First-principles data

Crystal  Symmetry  System  experimental value  Method  Remark  Electron effective mass [electron masses]
SrCaAl2O5  Cm  -  -  MGGAC  -  0.52
ordered PbI1.5Br0.5  P-3m1, no. 164  -  -  hybrid DFT (HSE06)  doubtful: two programs disagree under PBEsol  0.56
Pb3BeSSe3  Cm, no. 8  -  -  DFT (r2SCAN)  -  0.43
BaSrZr2O6  Imm2, no. 44  -1% uniaxial strain along [100]  -  rSCAN  -  0.71
In2GaAlS4  I-4, no. 82  -  -  DFT (PBEsol)  -  0.34
S  C2221, no. 20  -  -  HSEsol  -  0.67
C9H8BrNO2  P-1  at 2 GPa  -  HSE06+D3  doubtful  4.42
CdHg7S6Se2  P3m1  -  -  AK13  -  0.07
Rb2HgSnSe4  I-42m, no. 121  on the lattice of K2HgSnSe4  -  HLE16  doubtful  0.65
GaBN2  P3m1, no. 156  +1% biaxial strain in the (0001) plane  -  DFT-LDA  doubtful  0.40
Pb2HgS2Te  I-4m2, no. 119  -  -  DFT (PBEsol)  -  0.81
urea (CH4N2O)  P-421m  -  -  HSE06+D3  -  0.78
GaLuO3  R3m, no. 160  -  -  DFT (r2SCAN)  -  0.27
C3H3BrN2O3  P21/m, no. 11  +1% biaxial strain in the (001) plane, other dimensions held  -  DFT-LDA  doubtful  5.50
AgAlO2  Pna21, no. 33  -  -  TM  -  0.36
CsKPdSi2  P-6m2, no. 187  -  -  hybrid DFT (HSE06)  -  0.36
LaRhH6  R-3m  -  -  hybrid DFT (HSE06)  -  0.50
FeSCl7  P1, no. 1  -  -  rev-vdW-DF2  doubtful  4.02
C14H8S2  P21/c, no. 14  on the lattice of C14H8Se2  -  r2SCAN+D3(BJ)  doubtful  2.59
C24H16  P21  at 8 GPa  -  TASK  -  1.14
KNa2Ag3O6  C2/m, no. 12  -  -  DFT (PBEsol)  -  0.61
Rb4Te3Se  Pm  -1.5% biaxial strain in the (001) plane  -  DFT (PBEsol)  doubtful  0.82
CaMg2P2  I4/mmm, no. 139  -  -  hybrid DFT (HSE06)  doubtful  0.34
Na2Ba2UO2S4  P-1  +1.2% uniaxial strain along [001]  -  hybrid DFT (HSE06)  doubtful  3.69
ramsdellite TiO2  Pnma, no. 62  -  TiO2 (anatase, I41/amd): electron mass = 1 m_e (smallest effective mass, slightly oxygen-deficient)  DFT (PBEsol)  -  2.42
calcite-type CdCO3  -  -  -  DFT (PBEsol)  -  0.58
BaSc2HfO6  P4/mmm, no. 123  -  -  DFT (PBEsol)  -  0.58
Al2Se5  C2/m, no. 12  at 1.5 GPa  -  rev-vdW-DF2  -  0.23
LaSH  P-6m2, no. 187  -  -  WC  -  0.39
Hf3ZrO8  I-42m  -  -  LAK  doubtful  0.95
BaCaNH  P63mc, no. 186  -  -  hybrid DFT (HSE06)  -  2.45
C4H6  C2/m, no. 12  -  -  HISS  -  0.65